Simulation summary

Within DFT (r2SCAN), Hf2NbN3 (C2/m) is found to have a ratio of absorption cross-section to particle volume for a small sphere suspended in water at wavelengths of 400 to 700 nm of 27 μm²/μm³ and a ratio of absorption cross-section to particle volume for a small sphere suspended in water at wavelengths of 700 to 1350 nm of 2.3 μm²/μm³.
Within DFT (r2SCAN), Na5Pr4Ge4O16F (I-4) is found to have an average QTAIM atomic volume of Na of 9.2 Å³, an average QTAIM atomic volume of Pr of 16.5 Å³, an average QTAIM atomic volume of Ge of 7.9 Å³, an average QTAIM atomic volume of O of 16.4 Å³ and an average QTAIM atomic volume of F of 12.9 Å³.